Computed values

Calculations on phosphorus at the fluorine position (P_F) in rhombohedral yttrium oxyfluoride (R-3m) with r2SCAN yield a displacement of the P atom from the lattice site (charge +4) of 2.10 Å.